First-principles data

Ru(0001) (clean surface), reaction [C7H5O2]* + Ru(EtCp)2 → EtCp* + [C7H5O2]Ru(EtCp)* (Ru(EtCp)2 = bis(ethylcyclopentadienyl)ruthenium) at a full inhibitor layer of benzoic acid (bound by PhCOOH → C7H5O2* + ½ H2; 1.9 per nm²), surface cell area 1.57 nm², p = 10 Pa by transition-state theory on rev-vdW-DF2//r2SCAN+rVV10 (remark: not checked against measurements; from a constrained structure, not a true saddle; its electronic state is in doubt; with estimated vibrations) → log k (base 10, k in s⁻¹) for the surface reaction from the adsorbed state at 250 °C -28.1
disordered RuO2 layer on Ru(0001), with 3.8 OH per nm² (a model of ruthenium's native oxide), tetrakis(dimethylamido)molybdenum adsorbed, 1.57 nm² cell by r2SCAN+rVV10 (remark: not checked against measurements; includes a change of the surface's moments; includes a rearrangement of the surface; one patch of a glass that a learned potential made) → molecular adsorption energy (negative if bound) -3.82 eV
hydroxyl-covered (-111) face of monoclinic-phase HfO2 with 2.3 singly coordinated and 2.3 bridging OH species per nm², reaction O-H* + Hf(NEtMe)4 → O-Hf(NEtMe)3* + HNEtMe (Hf(NEtMe)4 = tetrakis(ethylmethylamido)hafnium), surface cell area 1.31 nm², p = 10 Pa by transition-state theory on rev-vdW-DF2//r2SCAN+rVV10 (remark: this method missed its lab check on sticking probabilities) → Arrhenius parameter Ea for the rate constant from the adsorbed state at 250 °C 0.11 eV, log k (base 10, k in s⁻¹) for the surface reaction from the adsorbed state at 250 °C 11.1, log10 of the rate constant of the reverse reaction in s⁻¹ at 250 °C 4.9, log10 of the probability of reaction per gas-surface collision at 250 °C 0.0
Si0.5Ge0.5(100)-(2×1), with one H on each dimer atom, reaction Ge-H* + Si3H8 → Ge-SiH2(SiH3)* + SiH4, 1.22 nm² cell by r2SCAN+rVV10 (remark: one random arrangement of the alloy) → bond distance of the new Si-Ge bond in the final state 2.39 angstrom
W(110) (clean surface), bis(diethylamino)silane adsorbed on a full inhibitor layer of aniline (bound by aniline → C6H6N* + ½ H2; 2.7 per nm²), 1.48 nm² surface unit cell by transition-state theory on r2SCAN+rVV10 (remark: not checked against measurements; with estimated vibrations) → Arrhenius parameter Ea of molecular desorption at 250 °C 0.76 eV, log₁₀ of the Arrhenius prefactor for desorption of the intact molecule, in s⁻¹, at 250 °C 18.9, decadic logarithm of the molecular desorption rate constant in s⁻¹ at 150 °C 9.8, decadic logarithm of the molecular desorption rate constant in s⁻¹ at 250 °C 11.6, decadic logarithm of the molecular desorption rate constant in s⁻¹ at 350 °C 12.7
amorphous Si3N4 with 4.3 NH2 and 4.3 NH per nm², reaction N-[C6H12BO2]* + Hf(NMe2)4 → N-Hf(NMe2)3* + [C6H12BO2]NMe2 (Hf(NMe2)4 = tetrakis(dimethylamido)hafnium) at a full inhibitor layer of pinacolborane (bound by HBpin + H* → BC6H12O2* + H2; 1.7 per nm²), less one molecule per cell,, 1.16 nm² cell by rev-vdW-DF2//r2SCAN+rVV10 (remark: not checked against measurements; its edge-sharing tetrahedra may be unusually reactive; one patch of a glass that a learned potential made; the slab has a lower form) → transition-state energy referenced to the reactants at infinite separation 1.36 eV, ΔEr for forming the adsorbed products from the non-interacting reactants 0.60 eV, net reaction energy with reactants and products at infinite separation -0.49 eV
amorphous WO3 with an OH density of 4.1 nm⁻², as a model of native W oxide, reaction O-[C6H11]* + Hf(NMe2)4 → O-Hf(NMe2)3* + [C6H11]NMe2 (Hf(NMe2)4 = tetrakis(dimethylamido)hafnium) at a full inhibitor layer of 3-hexyne (bound by hexyne + H* → C6H11*; 2.7 per nm²), less one molecule per cell,, 1.46 nm² surface unit cell by rev-vdW-DF2//r2SCAN+rVV10 (remark: not checked against measurements; its electronic state is in doubt; one patch of a glass that a learned potential made) → ΔEr for forming the adsorbed products from the non-interacting reactants -1.92 eV
bare TiN(100) surface, MoCl5 adsorbed on a full inhibitor layer of ethanethiol (bound by EtSH → C2H5S* + ½ H2; 5.0 per nm²), 1.78 nm² surface unit cell by optB88-vdW//r2SCAN+rVV10 (remark: not checked against measurements; its electronic state is in doubt; the adsorbed precursor is ionized, so this holds only at about one per cell) → molecular adsorption energy (negative if bound) -0.98 eV
bare Mo(110), reaction MoF6 → MoF4* + F* + F* at a full inhibitor layer of aniline (bound by aniline → C6H6N* + ½ H2; 2.6 per nm²), 1.54 nm² cell, gas at 10 Pa by transition-state theory on rev-vdW-DF2//r2SCAN+rVV10 (remark: not checked against measurements; each molecule is taken to wait as the bound ion; the adsorbed precursor is ionized, so this holds only at about one per cell; the inhibitors move aside, over an unknown barrier; the product can fall back, so it assumes a further step that takes 1 s; with estimated vibrations) → log10 of the net turnover frequency in s⁻¹ at 250 °C, neglecting competing reactions -0.7, log10 of the net turnover frequency in s⁻¹ at 400 °C, neglecting competing reactions -0.2, log10 of the net turnover frequency in s⁻¹ at 550 °C, neglecting competing reactions -1.8
amorphous SiO2 with 4.1 OH per nm², reaction RuCpEt(CO)2 → Ru(C5H5)Et(CO)* + CO (RuCpEt(CO)2 = dicarbonyl(cyclopentadienyl)(ethyl)ruthenium) at a full inhibitor layer of acetic acid (bound by AcOH + OH* → C2H3O2* + H2O; 3.4 per nm²), less one molecule per cell,, 1.45 nm² cell, gas at 10 Pa by transition-state theory on HSE06-D3(BJ)//r2SCAN+rVV10 (remark: not checked against measurements; an unconfirmed saddle; one patch of a glass that a learned potential made; the separated products may be too high; the slab has a lower form; with estimated vibrations) → log10 of the net turnover frequency in s⁻¹ at 150 °C, neglecting competing reactions -20.1, log10 of the net turnover frequency in s⁻¹ at 250 °C, neglecting competing reactions -16.5, log10 of the net turnover frequency in s⁻¹ at 350 °C, neglecting competing reactions -14.0
amorphous MoO3 with 4.1 OH per nm² (a model of molybdenum's native oxide), carrying the product of MoOCl4 → MoOCl3* + Cl*, reaction MoOCl3* + H2 → MoHOCl2* + HCl, 1.46 nm² surface unit cell by r2SCAN+rVV10 (remark: one patch of a glass that a learned potential made; the precursor's own reaction is doubtful) → dTS(H–Cl) of the bond formed in the reaction 1.63 angstrom, dTS(Mo–H) of the bond formed in the reaction 1.81 angstrom, H-H separation in the transition state, bond broken in the reaction 0.94 angstrom, Mo–Cl separation at the saddle point for the bond that breaks 2.59 angstrom, lower limit of the transition-state imaginary frequency 81 cm-1, ZPE contribution to the energy of the transition state measured from the separated reactants 0.11 eV
Ir(111) (clean surface), reaction Ru(EtCp)2 → C14H17Ru* + H* (by C-H scission; Ru(EtCp)2 = bis(ethylcyclopentadienyl)ruthenium), 1.02 nm² surface unit cell by rev-vdW-DF2//r2SCAN+rVV10 (remark: r2SCAN+rVV10 missed its lab check on barriers; a higher saddle may lie on the way; crowded by its periodic images; the adsorbed molecule has a nearly broken bond) → Ea from the adsorbed state 0.92 eV
Cu(111) (clean surface), reaction [C4H9S]* + Ta(NtBu)(NMe2)3 → NMe2* + [C4H9S]Ta(NtBu)(NMe2)2 (Ta(NtBu)(NMe2)3 = (tert-butylimido)tris(dimethylamido)tantalum) at a full inhibitor layer of butanethiol (bound by BuSH → C4H9S* + ½ H2; 6.1 per nm²), surface cell area 1.48 nm², p = 10 Pa by transition-state theory on r2SCAN+rVV10 (remark: not checked against measurements; a surface atom is drawn up, over an unknown barrier; an inhibitor lifts off the surface, over an unknown barrier; from a constrained structure, not a true saddle; with estimated vibrations) → Arrhenius parameter Ea for the rate constant from the adsorbed state at 250 °C 3.51 eV, base-10 logarithm of the Arrhenius A factor for reaction from the adsorbed precursor state in s⁻¹ at 250 °C 10.5, log k (base 10, k in s⁻¹) for the surface reaction from the adsorbed state at 250 °C -23.4, log10 of the probability of reaction per gas-surface collision at 250 °C -38.9
bare cubic TaN(100), distorted, pyridine adsorbed, 1.54 nm² surface unit cell by transition-state theory on r2SCAN+rVV10 (remark: not checked against measurements; a structure isn't fully relaxed; the ideal slab's distortion is peculiar to this cell) → Arrhenius parameter Ea of molecular desorption at 250 °C 2.51 eV, log₁₀ of the Arrhenius prefactor for desorption of the intact molecule, in s⁻¹, at 250 °C 18.5, decadic logarithm of the molecular desorption rate constant in s⁻¹ at 150 °C -11.4, decadic logarithm of the molecular desorption rate constant in s⁻¹ at 250 °C -5.7, decadic logarithm of the molecular desorption rate constant in s⁻¹ at 350 °C -1.8, decadic logarithm of the molecular desorption rate constant in s⁻¹ at 450 °C 1.0
amorphous Al2O3 surface bearing 7.2 OH groups per nm², reaction [C6H6N]* + ZnEt2 → Et* + [C6H6N]ZnEt (ZnEt2 = diethylzinc) at a full inhibitor layer of aniline (bound by aniline + OH* → C6H6N* + H2O; 4.5 per nm²), surface cell area 1.11 nm², p = 10 Pa by transition-state theory on ωB97M-V//r2SCAN+rVV10 (remark: not checked against measurements; a higher saddle may lie on the way; one patch of a glass that a learned potential made; the slab has a lower form; with estimated vibrations) → log k (base 10, k in s⁻¹) for the surface reaction from the adsorbed state at 250 °C -10.5
Si(100)-(2×1) surface with one OH and one H per dimer and all OH groups aligned on one side of the row, reaction Si-H* + MoCl5 → Si-Cl* + MoHCl4, surface cell area 1.18 nm², p = 10 Pa by transition-state theory on r2SCAN+rVV10 (remark: this method missed its lab check on sticking probabilities; a lower path may exist; a lower, reacted state exists; includes a surface proton's move; with estimated vibrations) → base-10 logarithm of the Arrhenius A factor for reaction from the adsorbed precursor state in s⁻¹ at 250 °C 14.9, log k (base 10, k in s⁻¹) for the surface reaction from the adsorbed state at 250 °C 2.7
wurtzite CoO(0001) with 5.7 bridging OH per nm² (a model of cobalt's native oxide), carrying the product of RuCp2 → C10H9Ru* + H* (by C-H scission, and then H2O leaves to the gas, taking the surface's OH with it), reaction Ru(C5H5)(C5H4)* + H2 → RuH(C5H4)* + CpH, 1.40 nm² surface unit cell by r2SCAN+rVV10 (remark: not checked against measurements; the precursor's own reaction is doubtful) → Ea from the adsorbed state 1.94 eV, transition-state energy referenced to the reactants at infinite separation 1.82 eV, ΔEr for forming the adsorbed products from the non-interacting reactants 1.73 eV, net reaction energy with reactants and products at infinite separation 2.73 eV, E_des of the gaseous product 1.01 eV
hydroxylated wurtzite ZnO(0001), with 5.6 bridging OH per nm², bis(cyclopentadienyl)ruthenium adsorbed, 1.08 nm² cell, gas at 10 Pa by transition-state theory on ωB97M-V//r2SCAN+rVV10 (remark: not checked against measurements; the polar slab has an unscreened field) → log10 of the equilibrium fractional coverage by the intact molecule at 250 °C, ignoring reactions -5.0
bare CoSi2(111), ending in a Si-Co-Si trilayer, reaction C4H9S* → C4H9* + S* at a full inhibitor layer of butanethiol (bound by BuSH → C4H9S* + H*; 3.6 per nm²), 1.10 nm² cell by r2SCAN+rVV10 (remark: this method missed its lab check on layers' densities and losses; the products may lie far above their lowest places) → reaction energy to the adsorbed products -0.69 eV
bare Si(100), with buckled dimers (p(2×2)) versus amorphous HfO2 with 6.7 OH per nm², initial uptake of B2H6 with no inhibitor, precursor at 10 Pa by transition-state theory on HSE06-D3(BJ)//r2SCAN+rVV10 (no better than guessing on published processes) (remark: r2SCAN+rVV10 missed its lab check on sticking probabilities; first steps on ideal surfaces, not a film's selectivity; one patch of a glass that a learned potential made; the limits are for a further step that takes 1 s or no time; this approach missed its lab check on selectivity; uptake on HfO2 may be too low; uptake on bare Si may be too low) → lower-limit uptake-rate ratio of bare silicon to HfO2 at 400 °C (log10 scale) 3.8, lower-limit uptake-rate ratio of bare silicon to HfO2 at 500 °C (log10 scale) 1.8, lower-limit uptake-rate ratio of bare silicon to HfO2 at 600 °C (log10 scale) 0.3, upper bound on log₁₀[r_uptake(bare Si)/r_uptake(HfO2)] at T = 400 °C 5.2, upper bound on log₁₀[r_uptake(bare Si)/r_uptake(HfO2)] at T = 500 °C 4.7, upper bound on log₁₀[r_uptake(bare Si)/r_uptake(HfO2)] at T = 600 °C 4.2